Computed values

Formula & Space group & System & Theory & Remark & Substitution energy [eV] \\
\hline
CaNbO$_{3}$ & #161 & substitutional Na on the Ca site (Na$_\text{Ca}$), 1/6 substitution & r²SCAN+rVV10 & - & 0.99 \\
chalcopyrite zinc silicon arsenide & #122 & substitutional Ge on the Zn site (Ge$_\text{Zn}$), 1/10 substitution & MACE-MPA-0 (machine-learned potential) & - & 0.96 \\
GaSiTe4 & I-4 & Al substituting for Ga, 1 in 8 & DFT (LDA) & doubtful: it includes the strain energy of another functional's geometry & -0.31 \\
Y2NbIr3 & P63/mmc & Ta substituting for Nb, 1 in 6 & MACE-MPA-0 (machine-learned potential) & - & -0.11 \\